reaction Ti(CH3CH(CH2)CH3)(N(CH3)2)2Cl* → Ti(N(CH3)2)2Cl* + CH3CH(CH2)CH3* on Al-terminated γ-TiAl(110); rev-vdW-DF2 (remark: the program warned about an electronic state); Ti-C separation at the saddle point for the dissociating bond 4.01 Å; TS imaginary mode frequency with a frozen slab (absolute value) 22 cm-1; Bader charge on the adsorbate in the transition state (net) -1.96 e; ZPVE correction to the forward barrier height -0.06 eV